Within r²SCAN, ScNi4Sn (F-43m) is found to have an ε″ (interband, 3 eV) of 17 and an ε″ (interband, 5 eV) of 9.0.

Within r²SCAN, BaPtZn2Ga (Imm2) is found to have a formation energy per atom of -0.54 eV per atom.

Within r²SCAN, Pd14CuBi (Amm2) is found to have a saturation magnetization of 0.12 T and a spin polarisation P(EF) of -49 %.

NiRu3Sb12 (R-3) was studied in r2SCAN+rVV10, where its formation energy per atom equals -0.18 eV per atom.